AlNb3 (space group Fm-3m) / PET-MAD-S 1.6 (machine-learned potential) / cell volume per atom: 17.5 Å³/atom
K4Cd2CS2 (space group P4/mmm) / r2SCAN / cell volume per atom: 26.7 Å³/atom
MgPbSSe (space group R3m) / AM05 / cell volume per atom: 23.5 Å³/atom
PdFe (space group R-3m) / MACE-MPA-0 (machine-learned potential) / cell volume per atom: 14.1 Å³/atom